First-principles data

Within r2SCAN+D4, monoclinic LaSbS3 (space group #14) is found to have an energy to create one sulfur vacancy on a crystal facet of 1.82 eV.
1T-hafnium disulfide (space group #164) was studied in r2SCAN+rVV10, where its energy to create one sulfur vacancy on a crystal facet equals 4.37 eV.
monoclinic Sb2AsS2 (space group #12) was studied in r2SCAN+rVV10, where its energy to create one sulfur vacancy on a crystal facet equals 1.20 eV.